{"formula": "InGaSSe", "sg": "P3m1", "case": "2D sheet, 1-layer slab", "xc": "HSE06@PBE", "theoretical energy band gap [eV]": 2.13}